Co1 Ta2 W1 (Fm-3m, no. 225)
functional: MACE-MPA-0 (machine-learned potential)
Poisson's ratio (Hill average): 0.347
longitudinal speed of sound in a polycrystal: 4.762 km/s
transverse speed of sound in a polycrystal: 2.302 km/s
elastic Debye temperature: 307.7 K

Hg1 Nb3 (Pm-3n, no. 223)
functional: SevenNet-0 (machine-learned potential)
Poisson's ratio (Hill average): 0.388
longitudinal speed of sound in a polycrystal: 4.713 km/s
transverse speed of sound in a polycrystal: 2.019 km/s
elastic Debye temperature: 255.8 K